formula; system; method; remark; result
reaction Ru(cyclo[CH2CHCHCHCHCH])(cymene)* → Ru(cymene)* + cyclo[CH2CHCHCHCHCH]* on Ru(0001); cymene: p-cymene; harmonic transition-state theory on r²SCAN+rVV10//rev-vdW-DF2; "the same calculation in rev-vdW-DF2 missed its lab check on barriers; an adsorbate's ring lies on the surface, and has nearly left its metal; the barrier may be far too high, as the path may not begin at the reactant's lowest pose; no saddle, as the path falls straight to the products"; "log10 of the forward rate constant in s⁻¹ (200 °C) -0.5; log10 of the forward rate constant in s⁻¹ (300 °C) 1.9; log10 of the forward rate constant in s⁻¹ (400 °C) 3.6"
reaction Ir(CH2CHCHCH2)(Cp)* → Ir(CH2CHCCH2)(Cp)* + H* on Ir(111) precovered with 5.6 NH per nm²; cell cross-section 1.61 nm^2; harmonic transition-state theory on optB88-vdW//rev-vdW-DF2; "the same calculation in rev-vdW-DF2 missed its lab check on clean surfaces' barriers; the layer rearranges into a lower form than its reference; the layer has a lower arrangement that the search missed; counts from the reactant's rearranged layer; the top may be too high, as its layer is in a higher form than the reactant's; the search may have missed a lower arrangement of the layer; may be too fast, as any rise to the separated fragments isn't counted"; "log10 of the forward rate constant in s⁻¹ (200 °C) 0.9; log10 of the forward rate constant in s⁻¹ (300 °C) 2.9; log10 of the forward rate constant in s⁻¹ (400 °C) 4.3"
reaction Rh(EtCp)(cod)* → Rh(cyclo[C(CHCH3)CHCHCHCH])(cod)* + H* on Rh(211) precovered with 1.1 (EtCp) per nm²; 1.78 nm² cell, cod: 1,5-cyclooctadiene; harmonic transition-state theory on r²SCAN+rVV10//rev-vdW-DF2; "the same calculation in rev-vdW-DF2 missed its lab check on clean surfaces' barriers; an adsorbate's ring lies on the surface, and has nearly left its metal; the slab's lower magnetic state isn't used; may be too fast, as any rise to the separated fragments isn't counted"; "log10 of the forward rate constant in s⁻¹ (200 °C) 8.7; log10 of the forward rate constant in s⁻¹ (300 °C) 9.3; log10 of the forward rate constant in s⁻¹ (400 °C) 9.7"
the reaction Ni(CH2CHCH2)(Cp)* + H* → Ni(Cp)* + CH3CHCH2* on Ni/Si-terminated NiSi(010) (axes b < a < c); -; harmonic transition-state theory on r²SCAN+rVV10//rev-vdW-DF2; "the same calculation in rev-vdW-DF2 missed its lab check on barriers; a lower path, on which other bonds change too, may exist; the barrier may be far too high, as the path may not begin at the reactant's lowest pose; only an estimate, as no saddle converged"; "log10 of the forward rate constant in s⁻¹ (200 °C, per site at unit coverages) -0.2; log10 of the forward rate constant in s⁻¹ (300 °C, per site at unit coverages) 2.2; log10 of the forward rate constant in s⁻¹ (400 °C, per site at unit coverages) 3.9; log10 of the backward rate constant in s⁻¹ (300 °C, per site at unit coverages) -12.7"
reaction TiBr4* + H* → TiBr3* + HBr* on Si-terminated C54-TiSi2(111) precovered with 17.6 H per nm²; cell cross-section 1.36 nm^2; harmonic transition-state theory on r²SCAN+rVV10//rev-vdW-DF2; "the same calculation in rev-vdW-DF2 missed its lab check on clean surfaces' barriers; the surface itself rearranges; an adsorbed state may be short-lived; the layer has a lower arrangement that the search missed; the barrier may be too high, as the path starts above the reactants' lowest state; the layer rearranges into a higher form than its reference, and a lower one may exist; the search may have missed a lower arrangement of the layer; may include a further rebuilding of the surface; the path's real top is probably higher; only an estimate, as no saddle converged; may be too fast, as any rise to the separated fragments isn't counted"; "log10 of the forward rate constant in s⁻¹ (200 °C, per site at unit coverages) -12.9; log10 of the forward rate constant in s⁻¹ (300 °C, per site at unit coverages) -8.4; log10 of the forward rate constant in s⁻¹ (400 °C, per site at unit coverages) -5.2"
SiHI3(ads) → SiI3(ads) + H(ads) on tetragonal MoSi2(110) (Mo/Si termination); -; harmonic transition-state theory on r²SCAN+rVV10//rev-vdW-DF2; "the same calculation in rev-vdW-DF2 missed its lab check on barriers; it probably has a faster way to split"; "log10 of the forward rate constant in s⁻¹ (200 °C) 6.8; log10 of the forward rate constant in s⁻¹ (300 °C) 8.0; log10 of the forward rate constant in s⁻¹ (400 °C) 8.8; log10 of the backward rate constant in s⁻¹ (300 °C, per site at unit coverages) 6.2; log10 of the reaction probability per collision from the gas (300 °C) 0.0"
reaction MoO2(acac)2* → MoO(acac)2* + O* on Mo(110) precovered with 4.6 NH per nm²; 1.75 nm² cell, acac: acetylacetonate; harmonic transition-state theory on optB88-vdW//rev-vdW-DF2; "the same calculation in rev-vdW-DF2 missed its lab check on clean surfaces' barriers; the barrier may be too high, as the path starts above the reactants' lowest state; the layer rearranges into a higher form than its reference, and a lower one may exist; may be too fast, as any rise to the separated fragments isn't counted"; "log10 of the forward rate constant in s⁻¹ (200 °C) 7.6; log10 of the forward rate constant in s⁻¹ (300 °C) 8.6; log10 of the forward rate constant in s⁻¹ (400 °C) 9.3; log10 of the reaction probability per collision from the gas (300 °C, if the layer doesn't block it) 0.0"
the reaction Ru(dmbd)(CO)2* → Ru(CO)2* + dmbd* on Al/Ru-terminated RuAl(110); dmbd: 2,3-dimethylbutadiene; harmonic transition-state theory on rev-vdW-DF2; "this method missed its lab check on barriers; the saddle is mainly another motion than the bond's breaking"; "log10 of the forward rate constant in s⁻¹ (200 °C) 0.7; log10 of the forward rate constant in s⁻¹ (300 °C) 2.6; log10 of the forward rate constant in s⁻¹ (400 °C) 4.0; log10 of the backward rate constant in s⁻¹ (300 °C, per site at unit coverages) 1.8"
O2* → 2 O* on Hf/N-terminated HfN(100); -; harmonic transition-state theory on r²SCAN+rVV10//rev-vdW-DF2; "the same calculation in rev-vdW-DF2 missed its lab check on barriers; no saddle was found on the path"; "log10 of the forward rate constant in s⁻¹ (200 °C) 13.0; log10 of the forward rate constant in s⁻¹ (300 °C) 13.1; log10 of the forward rate constant in s⁻¹ (400 °C) 13.1; log10 of the backward rate constant in s⁻¹ (300 °C, per site at unit coverages) -17.2; log10 of the reaction probability per collision from the gas (300 °C) 0.0"
the reaction Ni(iPr-amd)2* → Ni(CH3CH(CH3)NC(CH3)NC(CH3)CH3)(iPr-amd)* + H* on Al/Ni-terminated NiAl(110) precovered with 8.5 H per nm²; 1.64 nm² cell, iPr-amd: N,N'-diisopropylacetamidinate; harmonic transition-state theory on r²SCAN+rVV10//rev-vdW-DF2; "the same calculation in rev-vdW-DF2 missed its lab check on clean surfaces' barriers; the barrier may be far too high, as the path may not begin at the reactant's lowest pose; the surface itself rearranges; may be too fast, as any rise to the separated fragments isn't counted"; "log10 of the forward rate constant in s⁻¹ (200 °C) 4.2; log10 of the forward rate constant in s⁻¹ (300 °C) 5.9; log10 of the forward rate constant in s⁻¹ (400 °C) 7.0"
the reaction Zr(CH3O)(MeCp)2* → Zr(MeCp)2* + CH3O* on Al-terminated D023-ZrAl3(110); -; harmonic transition-state theory on r²SCAN+rVV10//rev-vdW-DF2; "the same calculation in rev-vdW-DF2 missed its lab check on barriers; the barrier may be far too high, as the path may not begin at the reactant's lowest pose"; "log10 of the forward rate constant in s⁻¹ (200 °C) 0.3; log10 of the forward rate constant in s⁻¹ (300 °C) 2.7; log10 of the forward rate constant in s⁻¹ (400 °C) 4.3; log10 of the backward rate constant in s⁻¹ (300 °C, per site at unit coverages) 1.9"
the reaction AlCpCl2* → AlCl2* + (Cp)* on Al/Cu-terminated θ-CuAl2(101); -; harmonic transition-state theory on r²SCAN+rVV10//rev-vdW-DF2; the same calculation in rev-vdW-DF2 missed its lab check on barriers; "log10 of the forward rate constant in s⁻¹ (200 °C) 7.9; log10 of the forward rate constant in s⁻¹ (300 °C) 8.7; log10 of the forward rate constant in s⁻¹ (400 °C) 9.3; log10 of the backward rate constant in s⁻¹ (300 °C, per site at unit coverages) 9.8; log10 of the reaction probability per collision from the gas (300 °C) 0.0"
reaction Al(iPr-amd)I* → Al(iPr-amd)* + I* on Al-terminated Ni2Al3(10-11); iPr-amd: N,N'-diisopropylacetamidinate; harmonic transition-state theory on rev-vdW-DF2; this method missed its lab check on barriers; "log10 of the forward rate constant in s⁻¹ (200 °C) 10.0; log10 of the forward rate constant in s⁻¹ (300 °C) 11.0; log10 of the forward rate constant in s⁻¹ (400 °C) 11.8; log10 of the backward rate constant in s⁻¹ (300 °C, per site at unit coverages) 10.1"
surface reaction AlI3_ad → AlI2_ad + I_ad on Al-terminated Al3Ti(110) in the presence of 17.9 coadsorbed Ti per nm²; cell cross-section 1.4 nm^2; harmonic transition-state theory on rev-vdW-DF2; "this method missed its lab check on clean surfaces' barriers; the surface itself rearranges; the program warned about an electronic state; an adsorbate has partly split; it may split as it lands; the saddle is mainly another motion than the bond's breaking; may be too fast, as any rise to the separated fragments isn't counted; further bonds break past the saddle"; "log10 of the forward rate constant in s⁻¹ (200 °C) 12.1; log10 of the forward rate constant in s⁻¹ (300 °C) 12.2; log10 of the forward rate constant in s⁻¹ (400 °C) 12.2"
I elimination from adsorbed SiH2I2 to adsorbed SiH2I on Si-terminated RhSi(011) (MnP-type, lattice axes b < a < c) carrying 10.1 F/nm²; cell cross-section 1.58 nm^2; harmonic transition-state theory on r²SCAN+rVV10//rev-vdW-DF2; "the same calculation in rev-vdW-DF2 missed its lab check on clean surfaces' barriers; the surface itself rearranges; the layer rearranges into a lower form than its reference; the layer has a lower arrangement that the search missed; the barrier may be too high, as the path starts above the reactants' lowest state; counts from the reactant's rearranged layer; the top may be too high, as its layer is in a higher form than the reactant's; may include a further rebuilding of the surface"; "log10 of the forward rate constant in s⁻¹ (200 °C) -24.6; log10 of the forward rate constant in s⁻¹ (300 °C) -18.2; log10 of the forward rate constant in s⁻¹ (400 °C) -13.8"